r²SCAN+U gives BaMnO3 [P63cm] a bandgap pressure coefficient αP of 3.3 meV/GPa, a calculated slope of Eg versus the natural logarithm of volume of -0.25 eV, a calculated volume deformation potential of the minimum direct band gap of -0.25 eV, a d(log moment)/d(log volume) of 0.31 and a bulk modulus of elasticity of 75.1 GPa.
DFT (r2SCAN) gives Tl2AgGaF6 [Fm-3m, #225] an atomic volume of 15.9 Å³/atom.